NiPS (No. 14), (010) face, 8.2 Å slab by DFT-PBEsol → average DOS within approximately ±0.2 eV of the Fermi level 0.392 states/eV per atom
Mg₂LaPt₂ (No. 139), (100) face, 4.1 Å slab by DFT-PBEsol (remark: doubtful) → average DOS within approximately ±0.2 eV of the Fermi level 0.566 states/eV per atom
Ag₂CuAl₂ (No. 44), (010) face, 5.6 Å slab by r2SCAN+SOC → average DOS within approximately ±0.2 eV of the Fermi level 0.411 states/eV per atom
Pt₂PdTe₆, thin film exposing the (112̄0) face, t_film ≈ 10 Å, surface ∥ parent {10-10}_hex by DFT-r2SCAN (remark: doubtful) → average DOS within approximately ±0.2 eV of the Fermi level 0.313 states/eV per atom